Calculated properties

freestanding (001)-oriented antipolar Pbca Hf0.5Zr0.5O2 thin film with a thickness of 6 cation layers, 10.0 × 5.2 × 5.1 Å indexing cell, Hf,Zr alternating planes, bare, 2 Y_Hf with 1 V_O per 53 Å² cell, surface-cation-layer dopants / r2SCAN+rVV10 (remark: not checked against measurements; includes a lasting rearrangement of the host) / doping reaction energy (reactant: bixbyite Y2O3, by-product: monoclinic HfO2) -0.374 eV per Y / dopant-induced shift in the vacuum-level step ΔE_vac (dopant side minus far side) -0.11 eV